DFT results

Calculations on InAgZn2Te4 (space group I-42m, No. 121) with PET-MAD-S 1.6+D3(BJ) (machine-learned potential) yield a V/N of 30.6 Å3/atom.